Computed values

Compound & Symmetry & Case & experiment & Method & Remark & Result \\
\hline
MgSn2Se3 & P-3m1 & - & - & PBEsol & - & mean atomic volume 24.6 Å^3/atom \\
NiCu$_2$Sn$_4$ & C2/m & uniaxial strain ∥ [001]: +2% & - & PET-OMat-S (machine-learned potential) & - & lowest Γ-point phonon frequency excluding acoustic modes (imaginary reported as negative) 59.10 1/cm \\
YHfInAl & P4mm & - & - & MS-B86bl & doubtful & Fermi velocity averaged over the Fermi surface 3.386 10⁵ m/s \\
MgZnO$_2$ & P4/nmm & 3 GPa & Mg0.5Zn0.5O (alloy): band gap 4.5 eV (film) & HLE17 & - & theoretical E$_{gap}$ 3.39 eV \\
CaZn$_2$In & Fm$\bar{3}$m & - & - & r²SCAN-L & - & E$_{form}$ -0.24 eV/atom \\
Cd$_2$BaP$_2$ & I4/mmm & - & - & WC & - & mean atomic volume 23.9 Å^3/atom \\
BeZnTe$_2$ & P$\bar{4}$m2 & - & - & PBEsol & without LO-TO splitting & top zone-centre optical mode 470 1/cm \\
V2AlC MAX phase & P63/mmc & +1.5% uniaxial strain along [1-100] & - & r²SCAN & - & DOS within ~0.2 eV of E$_F$ 0.554 states/eV per atom; energy relative to the unstrained structure 2.504 meV per atom; uniaxial stress (tension positive) 4.616 GPa \\